compound & space group & theory & remark & energy relative to the Pmma structure [meV/atom] \\
\hline
B2 TiPt & - & SevenNet-l3i5 (machine-learned potential) & - & 113.5 \\
MoCu & #221 & optB88-vdW & doubtful: it includes the strain energy of another functional's geometry & 264.5 \\
NiIn$_{5}$ & #123 & DFT-LDA & doubtful: it includes the strain energy of another functional's geometry & 61.99 \\